Zn3Sc3N in Fd-3m, #227 by r2SCAN => R at λ = 450 nm 42 %, R at λ = 550 nm 46 %, R at λ = 633 nm 55 %, R at λ = 650 nm 57 %
La4CuN in Pmmn by r2SCAN => R at λ = 450 nm 47 %, R at λ = 550 nm 52 %, R at λ = 633 nm 53 %, R at λ = 650 nm 53 %